formula & space group & case & method & remark & result & experimental value \\
\hline
InP(110) & - & 12.5 Å thick & DFT (PBEsol) & - & electron affinity 4.1 eV & electron affinity = 4.38 eV (single crystal, (110) face, photoelectric threshold minus gap) \\
CdI2-type Se$_2$Sn & - & 2D slab, N = 2 layers & HSE06 hybrid DFT & - & electron affinity 5.2 eV & Se2Sn (P-3m1): electron affinity = 5.18 eV (n-type) \\
Al$_2$BeNi$_3$(010) & Cmmm, no. 65 & 6.0 Å thick & PW91 & doubtful: it includes the strain energy of another functional's geometry & surface energy 1.6 J/m2 & - \\
B$_2$CLuNi$_2$(100) & I4/mmm, no. 139 & 3.4 Å thick & PET-MAD-S 1.6 (machine-learned potential) & - & surface energy 2.3 J/m2 & - \\
Mo(001) & - & 11.1 Å thick & spline MEAM (force field) & - & surface energy 2.9 J/m2 & Mo (Im-3m): mean surface energy = 1.96 J/m² (at melting point) \\
InAlNSb & P3m1 & (11-20) surface, 7.7 Å film & r2SCAN meta-GGA & - & computed smallest direct gap 0.265 eV & - \\
rocksalt PbSe(001) & Fm$\bar{3}$m, no. 225 & 15.2 Å thick & DFT (PBE) & - & ionization energy 4.2 eV & - \\
O$_{12}$PbSnSr$_4$Zr$_2$ & P4/m, no. 83 & - & DFT (PBE) & - & density 6.094 g/cm³; mean distance to the nearest neighbour 2.196 Å; lattice constant a 5.833 Å; lattice constant c 8.417 Å; mean distance from Sn to its 6 nearest neighbours 2.090 Å; mean distance from Pb to its 6 nearest neighbours 2.174 Å & - \\